Crystal, Space group, System, Functional, Remark, Result
Rb2 S4 Sc1 Y1, #164, -, r2SCAN+D3(BJ)-ATM, -, CBM effective mass 0.77 m0
Mg2 O3 Zn1, #65, "neutral vacancy on the Mg sublattice (site 3 of 3), 48-atom supercell", r²SCAN, "doubtful: the moment doesn't fit the electron count, so bands are partly filled on this k-mesh", net spin magnetic moment per cell 0.572 μB; maximum site-projected spin moment 0.054 μB
Co2 Sc3 Si4, #12, -, MACE-MPA-0 (machine-learned potential), -, enthalpy of formation -0.80 eV/atom
Ca3 Mn1 Ni1 O6, #167, -, PBEsol, not the ground state, threshold energy for strong absorption (10 per micrometer) 2.287 eV; reflectivity at 589 nm 22.30 %; refractive index at 589 nm 2.777; extinction coefficient at 589 nm 0.177; refractive index at 193 nm 1.932; extinction coefficient at 193 nm 1.084
Al1 Ga1 S3, #62, "(010) surface, thickness t = 5.3 Å", HISS, -, IP 7.58 eV
Au2 Nb1, #191, "W-on-Nb substitution, on 1 of 9 sublattice sites", HSE12s, -, mean density of states in a window of roughly ±0.4 eV centred on E_F 0.293 states/eV per atom
LaAl2Si2, Fmmm, -, HSE12s+SOC, -, theoretical bandgap energy 0.00 eV
As5 Ga4 In2 P1, #156, -, PBEsol, -, enthalpy of formation -0.25 eV/atom
Au4 Mg2 Sc1 Sr1, #166, "neutral Mg-on-Sc antisite defect, 32-atom supercell", PBEsol, -, mean density of states in a window of roughly ±0.4 eV centred on E_F 0.497 states/eV per atom
Al2 C1 Y6, #225, "(111) surface, thickness t = 11.1 Å", PBEsol, -, theoretical bandgap energy 0.00 eV
B1 Ba1 Rh1, #129, -, PBEsol, -, cell volume per atom 24.0 Å^3/atom
B4 Nb1 Ti2, #71, "(010) surface, thickness t = 8.1 Å", PBEsol, -, WF 4.46 eV